Simulation summary

* 1H-CaAlSi: r²SCAN shear modulus 43 GPa, Young's modulus 105 GPa